Simulation summary

We ran B3LYP-D4/C-PCM on TS2 for aqueous Al–P hydrolysis of AlCl2(H2O)-PH2 (AlP cluster model) by H2O (3 further explicit waters, in pure water, hydrolysis; at this point: Al-P breaks) and found that its d(Al–P) for the bond to the leaving group is 3.053 Å and its imaginary frequency magnitude is 83 cm-1.